First-principles data

r²SCAN molecular dynamics gives the recoil ejection of OH from the surface of hydroxylated monoclinic HfO2(-111), with 2.3 terminal OH, 2.3 bridging OH and 2.3 H2O per nm² (T = 0 K, supercell area 1.31 nm², one trajectory following a 8.088 eV outward normal recoil of the whole OH species, with its O atom 0.56 Å deeper than the topmost atom and 1 O–Hf bond to the surface) (remark: the fragment may still share charge with the slab where its flight was stopped) a kinetic energy of the OH along the normal (at 5.74 fs) of 7.11 eV, a kinetic energy of the OH along the normal (at 11.95 fs) of 5.82 eV, a kinetic energy of the OH along the normal (at 17.64 fs) of 4.97 eV, a kinetic energy of the OH along the normal (at 25 fs) of 4.17 eV, a kinetic energy of the OH along the normal (at 32.88 fs) of 3.49 eV and a kinetic energy of the OH along the normal (at 41.33 fs) of 2.90 eV.